Computed values

r2SCAN+SOC predicts that Pd9InSb2 in P-3m1 (+6.75% shear strain between [0001] and [1-100]) has an average DOS within approximately ±0.4 eV of the Fermi level of 0.365 states/eV per atom, an energy difference ΔE with respect to the unstrained lattice of 10.19 meV per atom and a σ_shear of 2.832 GPa.